Relaxed structures from a DFT study of S substituting for Si at the (101) twin boundary in C54 TiSi2

They can include metastable forms and reference structures, such as a clean host or a free molecule. Learned potentials proposed many of the starting structures, and made any amorphous part.

A bicrystal and its third vector (SSi111Ti56), relaxed in r2SCAN:
168
Lattice="8.228 4.885 0 -8.228 4.885 0 0 0 29.0051" pbc="T T T"
Si 2.455 2.67 0
Ti -3.071 2.873 0
Si -0.411 2.875 0
Si -6.571 5.114 0
Si 1.658 5.114 0
Si -3.705 5.317 0
Ti -1.045 5.315 0
Si 4.522 5.317 0
Ti 7.183 5.315 0
Si 2.454 7.555 0
Ti -3.07 7.758 0
Si -0.409 7.759 0
Ti 1.038 1.7 1.985
Ti -5.153 4.143 1.984
Si 0.29 4.14 2.041
Ti 3.074 4.143 1.985
Si -4.403 6.583 2.043
Ti 1.038 6.585 1.987
Si 3.824 6.583 2.042
Si 0.288 9.025 2.041
Si -1.759 1.709 2.071
Si -2.357 4.152 2.071
Si 5.872 4.151 2.071
Si -1.759 6.594 2.07
Si -0.308 0.542 4.136
Si -3.807 2.985 4.136
Ti -1.03 2.983 4.137
Si 1.758 2.955 4.103
Si 4.421 2.985 4.137
Si -5.872 5.397 4.104
Ti -3.084 5.426 4.137
Si -0.308 5.427 4.136
Si 2.355 5.397 4.104
Ti 5.143 5.426 4.136
Si 1.758 7.84 4.103
Ti -1.031 7.867 4.135
Si -2.362 1.822 6.212
Si 0.311 1.803 6.202
Si -4.423 4.247 6.206
Ti 1.029 4.243 6.183
Si 3.804 4.247 6.207
Si -1.751 4.266 6.213
Si 6.473 4.265 6.211
Ti -5.142 6.688 6.184
Si -2.363 6.707 6.214
Si 0.313 6.686 6.2
Ti 3.086 6.688 6.183
Ti 1.028 9.128 6.184
Ti -1.029 0.645 8.295
Ti -3.085 3.091 8.301
Si -0.307 3.087 8.272
Si 2.361 3.074 8.273
Ti 5.144 3.089 8.302
Si -6.472 5.513 8.267
Si -3.805 5.531 8.278
Ti -1.03 5.532 8.302
Si 1.75 5.515 8.27
Si 4.422 5.532 8.279
Si -0.318 7.966 8.265
Si 2.367 7.953 8.271
Ti 1.023 1.905 10.346
Si 0.305 4.348 10.342
Ti 3.092 4.361 10.348
Si 0.335 9.215 10.302
Si -1.772 1.952 10.365
Ti -5.145 4.352 10.353
Si -2.36 4.387 10.376
Si 5.872 4.383 10.38
Si -4.418 6.793 10.35
Si -1.748 6.826 10.386
Ti 1.032 6.787 10.36
Si 3.808 6.798 10.354
Si -0.314 0.694 12.292
Si 1.822 3.237 12.346
Si -5.873 5.632 12.4
Si 2.367 5.656 12.417
Si 1.747 8.081 12.437
Si -3.829 3.196 12.452
Ti -1.021 3.156 12.507
Si 4.411 3.19 12.455
Ti -3.071 5.63 12.493
Si -0.297 5.614 12.461
Ti 5.161 5.635 12.487
Ti -1.043 8.066 12.524
Ti 2.977 2.033 14.502
S 0.332 2.058 14.503
Si -2.51 2.199 14.502
Ti 1.028 4.391 14.502
Ti -7.217 4.54 14.502
Si -4.52 4.484 14.502
Si 3.709 4.464 14.502
Si -1.713 4.616 14.502
Si 6.485 4.633 14.502
Si 0.416 6.894 14.503
Ti 3.065 6.915 14.502
Si -2.487 7.08 14.502
Ti -1.02 3.156 16.498
Si 4.411 3.19 16.55
Ti -3.072 5.63 16.512
Si -0.298 5.614 16.544
Ti 5.16 5.635 16.518
Ti -1.043 8.066 16.481
Si -3.828 3.195 16.552
Si -5.871 5.632 16.605
Si 2.369 5.657 16.588
Si 1.746 8.082 16.568
Si -0.316 0.694 16.713
Si 1.82 3.238 16.659
Si -1.772 1.952 18.64
Si -2.36 4.387 18.628
Si 5.872 4.383 18.624
Si -1.748 6.826 18.618
Ti 1.032 6.788 18.645
Ti 1.023 1.906 18.658
Si 0.305 4.349 18.663
Ti -5.145 4.353 18.652
Ti 3.092 4.362 18.657
Si -4.418 6.794 18.655
Si 3.808 6.798 18.651
Si 0.336 9.216 18.703
Ti -1.029 0.645 20.71
Ti -3.084 3.091 20.704
Si -0.307 3.087 20.733
Si 2.362 3.075 20.732
Ti 5.144 3.089 20.703
Si -6.473 5.514 20.738
Si -3.805 5.531 20.727
Ti -1.03 5.532 20.703
Si 1.749 5.516 20.735
Si 4.422 5.532 20.726
Si -0.319 7.965 20.74
Si 2.367 7.953 20.734
Si -2.363 1.822 22.792
Si 0.311 1.804 22.803
Si -4.423 4.247 22.799
Ti 1.03 4.244 22.822
Si 3.804 4.247 22.798
Si -1.75 4.266 22.792
Si 6.474 4.265 22.793
Ti -5.142 6.689 22.821
Si -2.364 6.707 22.791
Si 0.313 6.686 22.805
Ti 3.085 6.688 22.822
Ti 1.028 9.129 22.821
Si -0.308 0.542 24.869
Si -3.807 2.985 24.869
Ti -1.031 2.983 24.868
Si 1.758 2.955 24.903
Si 4.421 2.985 24.869
Si -5.872 5.398 24.902
Ti -3.084 5.426 24.868
Si -0.309 5.427 24.869
Si 2.356 5.398 24.902
Ti 5.143 5.425 24.869
Si 1.758 7.841 24.903
Ti -1.031 7.867 24.869
Si -1.758 1.709 26.934
Si -2.358 4.152 26.934
Si 5.87 4.151 26.934
Si -1.757 6.594 26.934
Ti 1.038 1.7 27.02
Ti -5.153 4.143 27.021
Si 0.29 4.14 26.964
Ti 3.074 4.143 27.02
Si -4.404 6.583 26.963
Ti 1.038 6.585 27.019
Si 3.823 6.583 26.963
Si 0.289 9.025 26.964

A bicrystal and its third vector (SSi55Ti28), relaxed in r2SCAN:
84
Lattice="8.228 0 0 0 4.885 0 0 0.0002 29.0263" pbc="T T T"
Si 1.659 0.22 0.001
Si 4.523 0.425 0.001
Ti 7.182 0.423 0.001
Si 2.455 2.66 0.001
Ti 5.159 2.866 0.001
Si 7.817 2.867 0.001
Ti 1.037 1.693 1.983
Si 3.825 1.691 2.041
Si 0.288 4.133 2.039
Ti 3.076 4.136 1.981
Si 6.468 1.703 2.069
Si 5.872 4.146 2.07
Si 2.354 0.508 4.099
Ti 5.143 0.537 4.133
Si 7.92 0.536 4.132
Si 1.761 2.951 4.098
Si 4.42 2.981 4.133
Ti 7.198 2.978 4.132
Si 0.313 1.796 6.191
Ti 3.087 1.801 6.178
Si 5.866 1.818 6.208
Ti 1.03 4.238 6.179
Si 3.806 4.244 6.202
Si 6.474 4.262 6.205
Si 1.755 0.63 8.261
Si 4.42 0.646 8.273
Ti 7.197 0.642 8.289
Si 2.366 3.07 8.267
Ti 5.146 3.089 8.296
Si 7.914 3.077 8.251
Si 3.814 1.914 10.349
Si 0.335 4.327 10.287
Ti 3.09 4.361 10.347
Ti 1.026 1.897 10.352
Si 6.467 1.955 10.363
Si 5.868 4.39 10.369
Si 7.904 0.665 12.293
Si 2.366 0.78 12.397
Si 1.813 3.252 12.359
Ti 5.167 0.746 12.477
Ti 7.203 3.141 12.523
Si 4.405 3.193 12.456
Ti 2.964 2.049 14.515
S 0.328 2.073 14.515
Si 5.678 2.182 14.515
Ti 1.007 4.48 14.515
Si 3.719 4.493 14.515
Si 6.453 4.601 14.515
Ti 7.203 3.141 16.506
Ti 5.167 0.746 16.553
Si 2.366 0.78 16.633
Si 4.405 3.193 16.573
Si 7.904 0.665 16.736
Si 1.813 3.252 16.671
Ti 1.026 1.897 18.677
Si 3.814 1.914 18.68
Si 6.467 1.955 18.666
Si 0.335 4.327 18.742
Ti 3.09 4.361 18.682
Si 5.868 4.39 18.66
Ti 7.197 0.642 20.74
Ti 5.146 3.089 20.734
Si 1.755 0.63 20.769
Si 4.42 0.646 20.756
Si 2.366 3.071 20.762
Si 7.913 3.077 20.778
Si 0.313 1.796 22.838
Si 5.866 1.818 22.821
Si 3.806 4.244 22.827
Si 6.474 4.262 22.824
Ti 3.086 1.801 22.851
Ti 1.03 4.238 22.85
Si 2.354 0.508 24.93
Ti 5.143 0.537 24.896
Si 7.92 0.536 24.897
Si 1.761 2.951 24.931
Si 4.42 2.981 24.896
Ti 7.197 2.978 24.897
Ti 1.037 1.693 27.046
Si 3.825 1.691 26.988
Si 6.468 1.704 26.96
Si 0.288 4.133 26.99
Ti 3.076 4.136 27.048
Si 5.872 4.146 26.959
